D022 NbPd3 in I4/mmm, Al substituting for Pd (site 2 of 2), 1 in 27 by hybrid DFT (HSE06) => substitution energy E_sub -0.12 eV
Ti3CoSi2 in Pnnm, (001) surface, 11.2 Å film by DFT (r2SCAN) => DOS within ~0.2 eV of E_F 0.958 states/eV per atom
Cu₂CdGeSTe₃ in Cm by DFT-PBEsol => atomic volume 25.6 Å^3/atom
Ga₃Bi(0001) surface in P6₃/mmc, 4.6 Å thick by DFT (LDA) (remark: doubtful) => DOS within ~0.2 eV of E_F 0.439 states/eV per atom
ScIn₅CN₅ in P1, pair in the close arrangement by OFR2 (remark: doubtful: it includes the strain energy of another functional's geometry) => pair interaction energy E_int (negative values indicate attraction) -0.438 eV
SnPt3Se8 in P2/m, neutral Pt vacancy (site 2 of 3), 24-atom cell by BEEF-vdW => theoretical energy gap between occupied and unoccupied states 0.000 eV
CaNi4Sb2 in I4/mcm by DFT (LDA) => DOS within ~0.4 eV of E_F 0.641 states/eV per atom
Ti2N2O in Cmc21, (010) surface, 6.0 Å film by hybrid DFT (HSE06) => EA 2.21 eV